Sr2TiCrO6 (P4/mmm) | MACE-MPA-0 (machine-learned potential) (remark: without LO-TO splitting) | top zone-centre optical mode: 597 cm⁻¹
Cd4S3Se (R3m), -1% biaxial strain in the (0001) plane | PBE+D3(BJ) | computed energy band gap: 0.60 eV